DFT results

Formula  Space group  System  Method  Remark  Specific surface energy [J/m2]  experiment
orthorhombic ZnPtCa₂(010) surface  Amm2  8.5 Å thick layer  GGA-PBEsol  doubtful: it includes the strain energy of another functional's geometry  0.78  -
hexagonal CoMn(112̄0) surface  P6̄m2  4.9 Å thick layer  GGA-PBE  doubtful: it includes the strain energy of another functional's geometry  3.30  -
trigonal Sn₃SeTe₂(101̄0) surface  P3̄m1  7.6 Å thick layer  GGA-PBE  doubtful: it includes the strain energy of another functional's geometry  0.23  -
collapsed tetragonal Fe₂CaAs₂(100) surface  -  7.9 Å thick layer  SevenNet-0 (machine-learned potential)  -  1.15  -
rutile SnO₂(001) surface  P4₂/mnm  4.8 Å thick layer  rigid-ion Morse (force field)  -  2.68  -
tetragonal ordered Sc₀.₅In₀.₅N(110) surface  P4/mmm  11.4 Å thick layer  GGA-PBEsol  -  1.04  -
Na2ClBr  R-3m  (11-20) surface, 4.0 Å film  DFT-LDA  -  0.35  -
rhombohedral AgCoSi₄(112̄0) surface  R3̄m  3.8 Å thick layer  GGA-PBEsol  -  1.30  -
breithauptite (NiSb)  P6₃/mmc  (112̄0) surface plane, 5.9 Å thick layer  GGA-PBE  -  1.10  -
trigonal AlGaB₂N₄(112̄0) surface  P3m1  4.3 Å thick layer  DFT-LDA  -  1.60  -
rocksalt BaTe(110) surface  -  19.7 Å thick layer  GGA-PBE  doubtful: it includes the strain energy of another functional's geometry  0.50  -
InAlPAs  P3m1  (11-20) surface, 8.1 Å film  PBE+D3  doubtful: it includes the strain energy of another functional's geometry  0.63  -
tetragonal ordered Hf₀.₅Ti₀.₅C(110) surface  P4/mmm  11.2 Å thick layer  GGA-PBE  doubtful: it includes the strain energy of another functional's geometry  1.60  -
orthorhombic TiAg₂BaSe₄(001) surface  I222  4.2 Å thick layer  CHGNet 0.3.0+D3(BJ) (machine-learned potential)  -  0.43  -
trigonal Bi₂Mg₂Ca(112̄0) surface  P3̄m1  7.2 Å thick layer  DFT-LDA  doubtful: it includes the strain energy of another functional's geometry  0.69  -
B1 NaCl(110) surface  -  9.9 Å thick layer  GGA-PBE  doubtful: it includes the strain energy of another functional's geometry  0.32  NaCl (Fm-3m): surface energy = 0.3 J/m² (experimental)